First-principles data

Task: estimate the r2SCAN ΔSCF on r2SCAN+rVV10 geometries result for a surface Co atom (bonded to 9 Co, and to F of the adsorbate; 0.2 Å above the adsorbate-free surface's top heavy atom; one of 2 alike) beside intact adsorbed HfF4 on Co(0001) (clean surface) (coverage 1.19 per nm²) (remark: its lab check passed, but had no case like this; about the mean of a spin-split line).
Answer: core-level Co 2p3/2 binding-energy shift (relative to the substrate's own line) -0.09 eV, initial-state part of the Co 2p3/2 shift (relative to the substrate's own line) -0.10 eV and final-state (screening) part of the Co 2p3/2 shift (relative to the substrate's own line) 0.01 eV